Calculated properties

| Formula | Symmetry | Theory | Result |
|---|---|---|---|
| FeNiSi2O6 | No. 15 | r²SCAN+U | elastic stiffness C11 224 GPa; elastic stiffness C12 77.6 GPa; elastic stiffness C13 65.6 GPa; elastic stiffness C22 184 GPa; elastic stiffness C23 96.2 GPa; elastic stiffness C33 297 GPa |
| Mn13Ge2 | No. 2 | r2SCAN | elastic stiffness C45 -10.4 GPa; elastic stiffness C46 -7.7 GPa; elastic stiffness C56 -8.8 GPa |
| rutile-type chromium dioxide | - | r²SCAN+U | elastic stiffness C11 306 GPa; elastic stiffness C12 226 GPa; elastic stiffness C13 165 GPa; elastic stiffness C33 489 GPa; elastic stiffness C44 137 GPa; elastic stiffness C66 236 GPa |
| Pd2Se3 | No. 63 | r²SCAN+rVV10 | elastic stiffness C44 4.9 GPa; elastic stiffness C55 38.7 GPa; elastic stiffness C66 15.4 GPa |
| Ti2Fe2O7 | No. 12 | r²SCAN+U | elastic stiffness C44 35.0 GPa; elastic stiffness C55 55.2 GPa; elastic stiffness C66 52.0 GPa; elastic stiffness C15 6.7 GPa; elastic stiffness C25 17.6 GPa; elastic stiffness C35 -3.2 GPa |
| Nb4Ca3O12F2 | No. 166 | r2SCAN | elastic stiffness C11 267 GPa; elastic stiffness C12 70.1 GPa; elastic stiffness C13 73.2 GPa; elastic stiffness C33 252 GPa; elastic stiffness C44 82.7 GPa; elastic stiffness C14 9.1 GPa |
| Zn3Ru2La2 | No. 12 | r2SCAN | elastic stiffness C11 144 GPa; elastic stiffness C12 55.7 GPa; elastic stiffness C13 61.6 GPa; elastic stiffness C22 122 GPa; elastic stiffness C23 95.5 GPa; elastic stiffness C33 103 GPa |
| GaFe8Zn3O16 | No. 6 | r²SCAN+U | elastic stiffness C44 93.6 GPa; elastic stiffness C55 89.2 GPa; elastic stiffness C66 53.6 GPa; elastic stiffness C15 -0.7 GPa; elastic stiffness C25 -0.9 GPa; elastic stiffness C35 -3.2 GPa |
| ordered Sr1.25Ca0.75Si | No. 6 | r2SCAN | elastic stiffness C44 24.2 GPa; elastic stiffness C55 21.7 GPa; elastic stiffness C66 30.1 GPa; elastic stiffness C15 1.1 GPa; elastic stiffness C25 1.0 GPa; elastic stiffness C35 -0.6 GPa |
| Ga4YLi | No. 187 | r2SCAN | elastic stiffness C11 156 GPa; elastic stiffness C12 38.0 GPa; elastic stiffness C13 28.9 GPa; elastic stiffness C33 118 GPa; elastic stiffness C44 53.3 GPa |
| C6H20BGaO | No. 2 | r²SCAN+rVV10 | elastic stiffness C45 0.5 GPa; elastic stiffness C46 0.1 GPa; elastic stiffness C56 0.2 GPa |
| Sc4SiTeSe2 | No. 10 | r2SCAN | elastic stiffness C11 138 GPa; elastic stiffness C12 43.0 GPa; elastic stiffness C13 49.3 GPa; elastic stiffness C22 142 GPa; elastic stiffness C23 52.6 GPa; elastic stiffness C33 132 GPa |
| PuScSrO6 | No. 163 | r2SCAN | elastic stiffness C11 186 GPa; elastic stiffness C12 105 GPa; elastic stiffness C13 53.5 GPa; elastic stiffness C33 83.4 GPa; elastic stiffness C44 40.1 GPa; elastic stiffness C15 13.5 GPa |
| Ga2IrBa | No. 63 | r2SCAN | elastic stiffness C11 139 GPa; elastic stiffness C12 29.6 GPa; elastic stiffness C13 76.8 GPa; elastic stiffness C22 84.4 GPa; elastic stiffness C23 42.3 GPa; elastic stiffness C33 105 GPa |
| Ga6PdBa | No. 123 | r2SCAN | elastic stiffness C11 117 GPa; elastic stiffness C12 30.9 GPa; elastic stiffness C13 48.5 GPa; elastic stiffness C33 128 GPa; elastic stiffness C44 31.5 GPa; elastic stiffness C66 29.5 GPa |
| InAsF6 | No. 148 | r2SCAN | elastic stiffness C11 33.6 GPa; elastic stiffness C12 12.8 GPa; elastic stiffness C13 12.0 GPa; elastic stiffness C33 35.2 GPa; elastic stiffness C44 3.9 GPa; elastic stiffness C14 1.8 GPa |